Q: What does PBE give for Ca3NbO4 (space group Pm-3m) (remark: doubtful)?
A: The density of states within about 0.4 eV of the Fermi level is 0.390 states/eV per atom.

Task: estimate the PBEsol result for B substituting for Si (site 3 of 6) in Si6Ge5Sn (space group P3m1) (1 in 18).
Answer: density of states within about 0.4 eV of the Fermi level 0.079 states/eV per atom

Task: estimate the PBEsol result for ZrLi (space group P4/nmm).
Answer: density of states within about 0.4 eV of the Fermi level 0.814 states/eV per atom

Task: estimate the r2SCAN result for the point defect Al_Ge in Sr2Ni2SiGe (space group Pmm2) (1 in 4).
Answer: density of states within about 0.4 eV of the Fermi level 0.764 states/eV per atom

Q: What does r2SCAN give for a neutral Nb-on-Hf antisite in HfNbCN (space group R3m) (28-atom cell)?
A: The density of states within about 0.4 eV of the Fermi level is 0.297 states/eV per atom.

Task: estimate the r2SCAN result for the point defect N_C (next to 3 Si) in NbSiC2 (space group P3m1) (1 in 16).
Answer: density of states within about 0.4 eV of the Fermi level 0.283 states/eV per atom

Task: estimate the PBEsol result for TiNbCo4 (space group F-43m).
Answer: density of states within about 0.4 eV of the Fermi level 1.408 states/eV per atom

Q: What does revPBE+D3(BJ) give for a 2D form of HgSiCSe (under +1.5% of biaxial strain in its plane)?
A: The density of states within about 0.4 eV of the Fermi level is 0.352 states/eV per atom.

Task: estimate the PBEsol result for the point defect In_Al (site 1 of 2) in ordered NiGa0.25Al0.75 (space group P4/mmm) (8.33% In).
Answer: density of states within about 0.4 eV of the Fermi level 0.436 states/eV per atom

Task: estimate the PBE+D3(BJ) result for the point defect As_S (site 3 of 3) in HfZrS3Te (space group P3m1) (16.7% As).
Answer: density of states within about 0.4 eV of the Fermi level 0.331 states/eV per atom

Q: What does r2SCAN give for MgNi2P (space group Pnma)?
A: The density of states within about 0.4 eV of the Fermi level is 0.363 states/eV per atom.

Task: estimate the PBE result for Al2NAs (space group P3m1).
Answer: density of states within about 0.4 eV of the Fermi level 0.112 states/eV per atom

Q: What does revPBE give for HfZr3Au6In6 (space group Fmm2)?
A: The density of states within about 0.4 eV of the Fermi level is 0.631 states/eV per atom.

Q: What does WC give for a sheet of TaS2 (under +1% of biaxial strain in its plane) (remark: doubtful)?
A: The density of states within about 0.4 eV of the Fermi level is 0.625 states/eV per atom.

Q: What does PBEsol give for the point defect Zn_Al in β-LiAl (12.5% Zn) (remark: doubtful)?
A: The density of states within about 0.4 eV of the Fermi level is 0.167 states/eV per atom.

Task: estimate the r2SCAN result for MoSi4C5 (space group P3m1) (remark: doubtful: the average over energy may be far from the value at the Fermi level itself, and can even change the other way).
Answer: density of states within about 0.4 eV of the Fermi level 0.217 states/eV per atom

Task: estimate the WC result for HgMnO3 (space group Pm-3m) (remark: doubtful).
Answer: density of states within about 0.4 eV of the Fermi level 0.363 states/eV per atom and spin polarisation near the Fermi level 59.97 %

Task: estimate the r2SCAN result for ZrTiWSi6 (space group P2).
Answer: density of states within about 0.4 eV of the Fermi level 0.263 states/eV per atom

Q: What does LDA give for Mo (space group Im-3m)?
A: The density of states within about 0.4 eV of the Fermi level is 0.664 states/eV per atom.

Task: estimate the PBE result for the neutral point defect Pd_i in PdTeSe (space group P3m1) (27-atom cell).
Answer: density of states within about 0.4 eV of the Fermi level 0.457 states/eV per atom

Task: estimate the PBE result for the neutral point defect V_Pd in Co2PtPd (space group Cmmm) (32-atom cell).
Answer: density of states within about 0.4 eV of the Fermi level 1.304 states/eV per atom, spin polarisation near the Fermi level -69.11 %, net spin moment of the cell 35.91 μB and largest spin moment on one atom 1.942 μB

Q: What does PBE give for Sr2Pd2In (space group C2/c)?
A: The density of states within about 0.4 eV of the Fermi level is 0.490 states/eV per atom.

Q: What does LDA give for the point defect Mg_Li in LiHg3 (space group P63/mmc) (under +1.2% of biaxial strain in the (0001) plane, 16.7% Mg)?
A: The density of states within about 0.4 eV of the Fermi level is 0.252 states/eV per atom.

Q: What does PBEsol give for the point defect C_N (next to 3 La, 1 N and 3 Ti) in La2TiMoN4 (space group P-6m2) (1 in 16)?
A: The density of states within about 0.4 eV of the Fermi level is 0.232 states/eV per atom.